DFT results

A Xe atom (bonded to Ta of the surface) of reacted XeF2 (split into Xe (on Ta) and 2 × F (on Ta)) on distorted, bare (100) slab of cubic TaN (0.65 nm⁻² coverage) was studied in RPBE ΔSCF on r²SCAN+rVV10 geometries (remark: not checked against measurements; the thin slab distorts; the surface is metastable, as it has a lower form; the slab is probably too thin, so it may be 0.4 eV off; other products may be lower), where its XPS chemical shift of Xe 3d5/2 vs. Xe bonded to 2 F in XeF2(g) (adsorbate-free surface work function added) equals -4.92 eV.

Within CCSD(T)//ωB97X-D3(BJ), gaseous CHF2Br (name: bromodifluoromethane) (remark: not checked against measurements; not a one-electron transition, so may not be a spectrum's first strong band) is found to have a VDE of the anion (dissociated into weakly bound fragments) of 3.80 eV.